{"compound": "clean (111) surface of Pt", "system": "reaction W(CO)5* → W(CO)4* + CO* (further dissociation; following W(CO)6 → W(CO)5* + CO*; the grafted W is bonded to four Pt of the surface), in-plane supercell area 1.07 nm²", "method": "r2SCAN+rVV10", "remark": "its electronic state is in doubt", "d(W–C) at the TS (bond cleaved) [angstrom]": 2.77, "minimum possible magnitude of the imaginary frequency at the saddle point [1/cm]": 133}